hexagonal CsVBr$_{3}$ (P6$_{3}$/mmc, no. 194), +4.5% biaxial strain parallel to (10$\bar{1}$0), zero out-of-plane strain | HSE06+D3(BJ) (remark: not the ground state) | largest spin moment on one atom 2.574 μB; vs experiment: unstrained CsVBr3 (CsNiCl3 type, P63/mmc): ordered moment = 1.8 μB (for V, extrapolated to 0 K, neutron diffraction)
trigonal Sr$_{3}$ZrTiRuO$_{9}$ (P3m1, no. 156) | PBEsol | largest spin moment on one atom 1.027 μB
orthorhombic Gd$_{2}$Co$_{2}$Ni$_{7}$Sn (Cmmm, no. 65) | PBE+U | largest spin moment on one atom 6.970 μB
hexagonal La$_{4}$MnOS$_{6}$ (P6$_{3}$mc, no. 186) | PBE+U (remark: not the ground state) | largest spin moment on one atom 4.493 μB
cubic Cs$_{2}$VPbCl$_{6}$ (Fm$\bar{3}$m, no. 225), in the Cs$_{2}$VPbBr$_{6}$ lattice | HSE06 | largest spin moment on one atom 2.682 μB
CaCo4O8 (R-3m), -1% uniaxial strain along [0001] | PBE | largest spin moment on one atom 0.417 μB
monoclinic AgV$_{3}$O$_{2}$F$_{6}$ (P2$_{1}$/c, no. 14) | r²SCAN | largest spin moment on one atom 1.960 μB
monoclinic copper cobalt tin selenide (Cu$_{2}$CoSnSe$_{4}$) (C2, no. 5) | PBE | largest spin moment on one atom 2.043 μB
orthorhombic Ca$_{2}$CdCo$_{3}$O$_{6}$ (Fmmm, no. 69) | r²SCAN | largest spin moment on one atom 2.600 μB
monoclinic Cr$_{4}$Bi$_{2}$O$_{9}$F$_{2}$ (C2/m, no. 12) | r²SCAN | largest spin moment on one atom 2.620 μB
Mn2YO4 (C2/c, #15), under biaxial strain of -1% in the (001) plane | PBE (remark: not the ground state) | largest spin moment on one atom 4.382 μB | energy relative to the unstrained cell 1.939 meV/atom | mean in-plane stress, positive in tension -2.215 GPa
tetragonal Sr$_{2}$PbRuO$_{6}$ (P4/mmm, no. 123) | HSE06 | largest spin moment on one atom 1.455 μB